Simulation summary

| compound | symmetry | system | theory | remark | result |
|---|---|---|---|---|---|
| Ba<sub>3</sub>CaMg | Cmcm | - | PBEsol | without LO-TO splitting | highest Γ-point phonon frequency 138 1/cm |
| Ca<sub>4</sub>PdIn | C2/c | (001) surface plane, thickness t = 8.4 Å | HSE06 | - | calculated band gap E<sub>g</sub> 0.00 eV |
| Ti<sub>4</sub>RuAlN<sub>2</sub> | P-6m2 | (11-20) surface plane, thickness t = 4.4 Å | HSE06 | - | calculated band gap E<sub>g</sub> 0.00 eV |
| TaPd6Te | P4/mmm | neutral Te vacancy, 32-atom cell | r2SCAN+SOC | - | DOS near E<sub>F</sub> (about ±0.4 eV) 0.465 states/eV per atom |
| Nb<sub>2</sub>IrPd | - | thin film exposing the (110) face, roughly 8 Å in thickness, outermost Nb sites occupied by Ta | PBEsol | - | mean nearest-neighbour distance 2.679 Å; vertical distance between the top and bottom atoms 5.951 Å; nearest-neighbour separation between a substitutional atom and the host film 2.604 Å |
| Ca<sub>2</sub>MgMoO<sub>6</sub> | Fm-3m | - | PET-MAD-S 1.6 (machine-learned potential) | - | Poisson's ratio from the Hill-averaged bulk and shear moduli 0.257; v<sub>L</sub> (polycrystal) 7.809 km/s; polycrystalline transverse sound velocity 4.464 km/s; θ<sub>D</sub>^el 650.0 K |
| Ge<sub>2</sub>ZrF<sub>8</sub> | C2/m | O<sub>F</sub> (site 3 of 3), 1 out of 32 | r2SCAN+rVV10 | doubtful | largest local spin magnetic moment μ<sub>spin</sub> 0.202 Bohr magnetons |
| Pt<sub>7</sub>Ag<sub>5</sub> | P2/m | (100) surface plane, thickness t = 5.9 Å | r2SCAN | - | mean nearest-neighbour distance 2.726 Å; slab thickness between the outermost nuclei 4.299 Å; min. internuclear distance 2.668 Å |
| In<sub>2</sub>Al<sub>3</sub>P<sub>4</sub>Sb | R3m | (11-20) surface plane, thickness t = 4.1 Å | HSE06 | - | calculated band gap E<sub>g</sub> 2.63 eV |
| TiMo<sub>3</sub>Te<sub>8</sub> | Pmm2 | neutral V<sub>Mo</sub> (site 2 of 3), pure-element reservoirs, 24-atom supercell | HSE06 | doubtful: it includes the strain energy of another functional's geometry | formation energy E<sub>f</sub> 3.69 eV |
| Sr<sub>2</sub>Zr<sub>3</sub>O<sub>8</sub> | C2/m | - | MACE-MPA-0+D3(BJ) (machine-learned potential) | - | formation energy from the elements -3.45 eV/atom |
| In<sub>6</sub>ReO<sub>12</sub> | R-3 | neutral Cu<sub>i</sub>, pure-element reservoirs, 38-atom supercell | mBEEF | doubtful: it includes the strain energy of another functional's geometry | formation energy E<sub>f</sub> 2.78 eV |
| ErPd2Si2 | I4/mmm | (100) surface, 8.2 Å film | PET-OMat-S (machine-learned potential) | - | surface energy per unit area 1.40 J m-2 |
| Nb<sub>3</sub>Bi | Pm-3n | Cd<sub>Bi</sub>, 1 out of 8 | MACE-MPA-0 (machine-learned potential) | - | substitution energy E<sub>sub</sub> 0.69 eV |
| SnGe<sub>13</sub> | R3m | - | HISS | - | calculated largest energy gap near the Fermi level 0.580 eV; calculated energy separation between the highest filled and lowest empty states 0.580 eV |
| PtNi2Cu5 | I4/mmm | - | PBEsol | - | cell length a 3.609 Å; unit-cell edge length c 14.21 Å; ρ 11.30 g cm⁻³; mean nearest-neighbour distance 2.488 Å; min. internuclear distance 2.466 Å |
| BaAl<sub>2</sub>S<sub>4</sub> | P4/nbm | neutral V<sub>Al</sub> (site 1 of 2), pure-element reservoirs, 28-atom supercell | LDA | doubtful: it includes the strain energy of another functional's geometry | formation energy E<sub>f</sub> 5.93 eV |
| K2CN2 | C2/m | Sr substituting for K, 1 in 14 | r2SCAN | - | cell length a 5.804 Å; unit-cell parameter b 5.732 Å; unit-cell edge length c 5.871 Å; avg. dopant–NN distance (10 neighbors) 2.930 Å; volume change per atom 2.836 % |
| HfS | I4<sub>1</sub>md | - | r2SCAN+D3(BJ) | - | volume per atom 16.9 Å^3/atom |
| CuSiO<sub>3</sub> | Pmma | Ge<sub>O</sub> (2-fold site), 1 out of 24 | rVV10 | not the ground state | substitution energy E<sub>sub</sub> 6.45 eV |
| RhNi3 | P63/mmc | (10-10) surface, 8.8 Å film | r2SCAN | - | net magnetic moment μ 0.90 μB per atom |
| RbAgS3 | C2/c | (001) surface, 3.5 Å film | r2SCAN | - | conduction band minimum below the vacuum level 2.52 eV |
| Mo2Ga2C | P63/mmc | - | LDA | - | DOS near E<sub>F</sub> (about ±0.4 eV) 0.430 states/eV per atom |
| Ba<sub>2</sub>ZnSn | P2<sub>1</sub>/m | Ge<sub>Sn</sub>, 1 out of 8 | MACE-MPA-0 (machine-learned potential) | doubtful: it relaxed to a cell whose proportions differ from the given one's by over 8% | substitution energy E<sub>sub</sub> 0.22 eV |